Computed values

trigonal Nb$_2$N [P-31m], migration of the carbon interstitial, at rest C takes a site of N and pushes that atom out; RPBE on rescaled r2SCAN geometries (remark: not checked against measurements; the lowest interstitial has a host atom off its site, which may take a high barrier to reach; in the undisturbed crystal it would dissolve less, bind to vacancies more strongly and perhaps move faster; reaching this path from the most stable site may cost more); classical (001) in-plane migration barrier (no ZPE): 2.98 eV; diffusion barrier in the (001) plane with r2SCAN zero-point correction: 2.95 eV